Computed values

compound	space group	case	theory	remark	result
gas-phase dissociative ionization e⁻ + Te(iPr)2 → Te(iPr)⁺ + iPr + 2 e⁻	-	-	r2SCAN-D4//ωB97X-D3(BJ)	not checked against measurements	thermochemical threshold at 0 K 9.84 eV
amorphous In-Ga-Zn oxide (In:Ga:Zn = 1:3:6)	-	O atom (bonded to 1 In and 3 Zn at 1.93 to 2.14 Å), defect-free, quenched sample 3	HSE06 on r2SCAN geometries	such values missed their lab check; a learned potential made the glass	¹⁷O quadrupole coupling constant (C_Q) -2.23 MHz
AlI adsorbed on Al-terminated γ-TiAl(110)	-	-	detailed balance with unit sticking on optB88-vdW//rev-vdW-DF2	the same calculation in rev-vdW-DF2 missed its lab check on binding energies	log10 k$_{des}$ (s⁻¹) at 200 °C -8.6; log10 k$_{des}$ (s⁻¹) at 300 °C -4.3; log10 k$_{des}$ (s⁻¹) at 400 °C -1.3
clean (111) facet of Cu$_{2}$O	-	ordered monolayer of the carboxylic acid C7H5F9O2 (R-COOH → RCOO* + H*, R = 1H,1H,2H,2H-perfluorohexyl, H* on a surface anion), coverage 3.23 molecules nm⁻², 1 per surface cell	BEEF-vdW on rev-vdW-DF2 geometries	this kind of calculation missed its lab check; such changes were mostly too negative; a non-stoichiometric surface may be more stable; protons moved, so the layer isn't quite the equation's product; includes a rearrangement of the surface	surface-dipole contribution to the work function change on coating (vacuum-level step, no band bending) 0.35 eV
amorphous Si3N4 with 4.3 NH2 and 4.3 NH per nm²	-	reaction N-H* + WF6 → N-WF5* + HF, 1.16 nm² cell	rev-vdW-DF2//r2SCAN+rVV10	r2SCAN+rVV10 missed its lab check on barriers; its edge-sharing tetrahedra may be unusually reactive; one patch of a glass that a learned potential made; the adsorbed molecule has a nearly broken bond; the saddle may be that of another motion; the slab has a lower form	activation barrier from the adsorbed state 0.73 eV
anosovite-type Ta$_{3}$N$_{5}$	-	$\mathrm{B_{N}}$, at the 4c position, 4 × Ta at ⟨d⟩ = 2.14 Å	r2SCAN with HSE06 band edges	an unsure finite-size correction	zero-phonon energy for hole capture at a centre of charge +5 1.23 eV; relaxation energy for hole capture in charge state +5 0.73 eV; average phonon energy ⟨ħω⟩ for hole trapping at a defect of charge +5 48 meV; lower bound on the electron–phonon coupling strength (Huang–Rhys S) for hole capture at defect charge +5 15.1; classical activation barrier to radiationless hole capture at a centre of charge +5 0.09 eV
step in which adsorbed CH$_{2}$CHCH$_{2}$ and adsorbed O react to give adsorbed CH$_{2}$CCH$_{2}$ and adsorbed OH on Mo(111)	-	-	rev-vdW-DF2	-	d(C–H) at the transition state for the bond being cleaved 1.46 Å; H–O distance in the transition state, forming bond 1.25 Å; modulus of the imaginary harmonic frequency of the transition structure on a rigid slab 1452 1/cm; Bader charge on the adsorbate in the transition state (net) -1.71 e; ZPE difference between transition state and initial state -0.17 eV
H-terminated Si(100)-(2×1) (one H per dimer atom)	-	band of the antisymmetric B-Cl stretch of Cl bonded to B (one mode per cell) at the reacting site after the step Si-H* + BCl3 → Si-BCl2* + HCl, 1.2 nm² per periodic cell	r2SCAN+rVV10	the product may have lower forms	ω$_{harm}$ 879 1/cm
product complex of the gas-phase reaction Al(CH3CH(CH3)O)(CH3)2 + Si(NH2)4 → Al(CH3CH(CH3)O)(CH3)(NH2) + Si(CH3)(NH2)3	-	singlet; second reactant: a molecular model of an amino group; surface modeled: silicon nitride	ωB97X-D3(BJ)	-	silicon–carbon distance for the bond that the reaction forms 1.86 Å; Si-C MBO (bond formed on reaction) 1.17
hexagonal WC	P$\bar{6}$m2, #187	-	r2SCAN	not checked against measurements	area-normalized bulk ballistic conductance G$_{bal}$/A along [10$\bar{1}$0] at 300 K 0.264 ×10¹⁵ S/m²
otherwise bare Si(001)-(2×1) with one C atom immediately beneath the site	-	reaction SiH2Cl* → SiHCl* + H* (decomposition of an adsorbed fragment; the group's H moves to a surface Si atom that is three or more bonds from its site, and its Si atom bonds to a surface Si atom that is two bonds from its site) at the two atoms of one dimer (Si-SiH2Cl and Si-Cl), in-plane supercell area 2.36 nm²	r2SCAN+rVV10	other bonds change too	zero-point correction to ΔE$_{rxn}$ 0.01 eV
amorphous InGaZnO$_{4}$ capped with amorphous Al$_{2}$O$_{3}$	-	Zn atom (bonded to 3 O at 2.04 to 2.18 Å and 1 Ga at 2.41 Å; 3.4 Å from the defect's centre; 1.8 Å into the amorphous InGaZnO4 from the interface) at C on O's site with added H (charge +3; 0.3 Å into the amorphous InGaZnO4 from the interface) in a stack	PBEsol ΔSCF on HSE06 geometries	atoms' shifts narrowly missed their lab check; one small model of the interface; includes a wider rearrangement of the stack; atoms move off their sites; a lower structure may be missing	Zn 2p BE shift (reference: mean peak position inside the amorphous InGaZnO$_{4}$, defect absent) 0.61 eV; initial-state part of ΔE$_{B}$(Zn 2p) w.r.t. the mean E$_{B}$ of interior sites in amorphous InGaZnO$_{4}$ with the defect absent 1.04 eV; core-hole relaxation contribution to the Zn 2p chemical shift vs. the defect-free a-InGaZnO$_{4}$ interior average -0.43 eV